Simulation summary

Formula & Space group & Case & Functional & Remark & Surface energy [J/m²] \\
\hline
Mn2CrMo2O12 & Pbcn & (100) surface & r2SCAN & may be polar & 1.12 \\